formula  space group  functional  volume [Å³/atom]
Ta$_2$ZnAl$_3$ intermetallic  P6$_3$/mmc  DFT (r2SCAN)  15.2
Al2Si3O8(OH)2·H2O  P1  r2SCAN+D4  10.0